Simulation summary

Within hybrid DFT (HSE06), Cd4TeSe3 (2 1 0) in P-43m (terminated by half a plane of Se over Cd, Te (out of TeSe) and Cd, from the bulk band edges) is found to have an EA of 5.25 eV.
Within hybrid DFT (HSE06), LiCaUF8 (1 0 1) in I-4 (terminated by F over F and F, from the bulk band edges) is found to have an EA of 6.10 eV.
Within hybrid DFT (HSE06), the (11-20) surface of BaBPO5 in P3221 (ending in 2 O over BaP, 2 O and 2 B, from the bulk band edges) is found to have an EA of 0.33 eV.
Within hybrid DFT (HSE06), K4Fe2O5 (1 0 0) in P2_1/c (terminated by K over O, from the bulk band edges) is found to have an EA of -0.07 eV.
Within hybrid DFT (HSE06), LaAgTeS (10-17) in R-3m (terminated by Ag over La, from the bulk band edges) is found to have an EA of 2.51 eV.
Within hybrid DFT (HSE06), spinel tin nitride (1 0 0) (terminated by half a plane of Sn over 2 N, from the bulk band edges) is found to have an EA of 4.47 eV.
Within hybrid DFT (HSE06), spinel Y2CdS4 (1 1 0) (terminated by half a plane of Y over S, from the bulk band edges) is found to have an EA of 3.84 eV.
A (1 1 2) slab of RhVO4 (rhodium vanadate) in Cmcm (terminated by 2 O over O, from the bulk band edges) was studied in hybrid DFT (HSE06), where its EA equals 5.32 eV.
The (0001) surface of Ba6SnNb4O18 in R-3m (ending in Ba over 3 O, from the bulk band edges) was studied in hybrid DFT (HSE06), where its EA equals 1.13 eV.
Within DFT (r2SCAN), Al7S10 (11-20) in R32 (terminated by 2 S over 2 Al, from the bulk band edges) is found to have an EA of 3.84 eV.
Wadsley–Roth Nb9VO25 (1 2 0) (terminated by O over O, O and O, from the bulk band edges) was studied in DFT (r2SCAN), where its EA equals 5.43 eV.
Within hybrid DFT (HSE06), the (001) surface of Bi3VO7 in P-1 (ending in Bi over O, from the bulk band edges) is found to have an EA of 2.78 eV.
Within DFT (r2SCAN), weberite-type La3TaO7 (0 0 1) in Cmcm (terminated by 2 O over LaTa, from the bulk band edges) is found to have an EA of 1.85 eV.
A (10-11) slab of Cr2(CN2)3 (chromium carbodiimide) in R-3c (terminated by N over CN, from the bulk band edges) was studied in hybrid DFT (HSE06), where its EA equals 4.35 eV.
Within hybrid DFT (HSE06), the (01-12) surface of CaIn2HfO6 in R3 (ending in 2 O over CaHf, from the bulk band edges) is found to have an EA of 2.20 eV.
Within r²SCAN+rVV10, SrCaSeS (10-17) in R3m (terminated by half a plane of Ca over Se, from the bulk band edges) is found to have an EA of 2.11 eV.